Sr₂Ta₂O₇ [No. 227] by r²SCAN => bulk modulus B 168 GPa
CuZr₂S₄ [No. 227] by r²SCAN => bulk modulus B 94 GPa
Y₂Ge₂O₇ [No. 14] by r²SCAN => bulk modulus B 127 GPa
RuBe₂ [No. 194] by r²SCAN => bulk modulus B 209 GPa